{"compound": "low-cristobalite SiO2(101) carrying 4.9 single (Q³) SiOH groups per 100 Å²", "system": "reaction Mg-O-H* + TiCl4 → Mg-O-TiCl3* + HCl (next cycle's ligand exchange; following O-H* + MgCp2 → O-Mg(C5H5)* + CpH and then O-Mg(C5H5)* + H2O → O-Mg(OH)* + CpH; the grafted Mg is bonded to two O and one OH of the surface), lateral cell size 1.63 nm²", "method": "r2SCAN+rVV10", "remark": "the reference surface relaxed to a lower form; the starting fragment isn't quite the equation's", "highest occupied level of the slab (after the step, with any gaseous product gone, relative to vacuum) [eV]": -7.78, "lowest unoccupied level of the slab (after the step, with any gaseous product gone, relative to vacuum) [eV]": -3.76, "change in the cell's outward dipole (after the step, with any gaseous product gone, from the surface before the step) [e Å]": -0.81}
{"compound": "hexagonal La2O3", "space_group": "P-3m1, no. 164", "system": "F_O-Ge_La, charge 0, on the O site with 4 La at 2.37 to 2.45 Å, atom: F with 3 La at 2.46 to 2.50 Å, 3 O at 2.81 to 3.09 Å and 1 Ge at 3.05 Å, part of the defect", "method": "PBEsol ΔSCF on r2SCAN geometries", "remark": "such values missed their lab check, which had only other elements", "core-level F 1s binding-energy shift (relative to F on O's site at charge +1) [eV]": -0.55}